1. orthorhombic KNaAuSb (Pmmn): r²SCAN+rVV10 with independent particles and HSE06's gap, where absorption reaches 1 per μm (remark: 0.36 eV above the gap) photon energy at which the absorption coefficient reaches 1 μm⁻¹ 1.42 eV
2. cubic GaN3 (P-43m): r²SCAN with independent particles and HSE06's gap, where absorption reaches 1 per μm photon energy at which the absorption coefficient reaches 1 μm⁻¹ 4.42 eV
3. cubic BAs (F-43m), gap: HSE06, wavelength: 589, thickness: 500: r²SCAN with independent particles and HSE06's gap, where absorption reaches 1 per μm (remark: by direct transitions alone, 2.28 eV above the indirect gap) photon energy at which the absorption coefficient reaches 1 μm⁻¹ 4.11 eV
4. monoclinic B6O7N5H11 (P21), gap: HSE06, wavelength: 589, thickness: 500: r²SCAN with independent particles and HSE06's gap, where absorption reaches 1 per μm (remark: 0.62 eV above the gap) photon energy at which the absorption coefficient reaches 1 μm⁻¹ 6.97 eV
5. InS (P63/mmc): r²SCAN+rVV10 with independent particles and HSE06's gap, where absorption reaches 1 per μm photon energy at which the absorption coefficient reaches 1 μm⁻¹ 1.77 eV
6. hexagonal K2Se2 (P-62m): an independent-particle absorption spectrum (r²SCAN+rVV10, shifted to HSE06's gap) (remark: by direct transitions alone, 2.36 eV above the indirect gap) photon energy at which the absorption coefficient reaches 1 μm⁻¹ 4.04 eV